DFT results

Q: What does HSE06 (partly with r2SCAN force constants) + T-matrix and Boltzmann transport give for Fe at an interstitial site (Fe_i) in 4H-SiC (space group P6_3mc) (direction-averaged, 4H stacking, uncharged defects with 2 unpaired e⁻ each) (remark: the same calculation in r2SCAN missed its lab check; leaves out scattering by the defect's spin or reorientation; rough, as it's largely extrapolated to long waves; from a small supercell, whose images affect the defect strongly)?
A: The lattice thermal conductivity at 300 K for a defect concentration of 1 × 10²¹ cm⁻³ is 56.2 W m-1 K-1.